Calculated properties

With DFT-r2SCAN, we obtain for the (110) surface of Pt2NiAg (P4/mmm, #123) (3.9 Å film) (remark: doubtful: it includes the strain energy of another functional's geometry) a surface energy γ of 1.92 J m⁻².

Calculations on the (110) surface of TiTaMo2 (P4mm, #99) (11.1 Å film) with DFT-PBEsol yield a surface energy γ of 2.65 J m⁻².

Calculations on the (100) surface of Co2Ni8Zn (C2/m) (6.1 Å film) with DFT-PBEsol yield a work function of 4.60 eV.

With DFT-PBEsol, we obtain for TiMnPdCd (Pmmm, #47) (remark: doubtful: the cell and its end members may not have kept one structure) an enthalpy of mixing ΔH_mix from the P4/mmm end members TiMn2Cd and TiPd2Cd of 5.987 meV atom⁻¹.

Calculations on the (100) surface of TiPd5Cu2 (I4/mmm, #139) (3.9 Å film) with DFT-r2SCAN yield a calculated band gap of 0.00 eV.

Calculations on Ba2Cu3AgO4 (C2/m, #12) with PBEsol+D3(BJ) yield an electron effective mass m* of 0.37 m_0.

Calculations on Ni2InSnBi2 (P42/mcm) with DFT-r2SCAN yield a mean atomic volume of 22.1 Å^3/atom.

With r²SCAN+SOC, we obtain for the (100) surface of URh2Ge2 (P4/nmm, #129) (6.2 Å film) (remark: not the ground state) a DOS within ~0.2 eV of EF of 0.845 states/eV per atom, a max. atomic spin moment ms of 2.564 Bohr magnetons and a largest orbital moment magnitude on any atom of 1.371 Bohr magnetons.

Calculations on In5AsSb4 (Imm2, #44) with PET-OMat-S+D3(BJ) (machine-learned potential) yield a bulk modulus B0 of 43 GPa.

Calculations on the (11-20) surface of RuTlF6 (R-3m, #166) (11.5 Å film) with DFT-PBEsol yield a magnetization M of 0.38 μB/atom.

With PET-OMAD-S (machine-learned potential), we obtain for Sc2TeS (R3m, #160) a G_VRH of 54.51 GPa, a Young's modulus E in the Hill approximation of 134.3 GPa, a single-crystal elastic constant C11 of 143.6 GPa, a single-crystal elastic constant C12 of 39.08 GPa, a single-crystal elastic constant C13 of 58.20 GPa and a single-crystal elastic constant C33 of 159.2 GPa.

Calculations on the (110) surface of RbKS (Pnma, #62) (10.6 Å film) with DFT-PBEsol yield a surface energy γ of 0.32 J m⁻².

Calculations on a substitutional Sb impurity at the Te site in Mg2AgAlTe4 (I-42m, #121) (1 in 20) with DFT-r2SCAN yield a net μ_spin per cell of 1 Bohr magnetons and a max. atomic spin moment ms of 0.262 Bohr magnetons.

With HSE06+D3, we obtain for a 2D sheet of WMoS2Te2 (P2/m, #10) (1 layer) a cleaving energy of 0.36 J m⁻².

Calculations on the (100) surface of ScZr2In3 (Cmmm, #65) (8.8 Å film) with MACE-MPA-0 (machine-learned potential) yield a surface energy γ of 1.13 J m⁻².

Calculations on Rh substituting for Zr in rock-salt ZrN (Fm-3m) (1 in 16) with optB88-vdW (remark: doubtful: it includes the strain energy of another functional's geometry) yield an energy of substitution of 4.66 eV.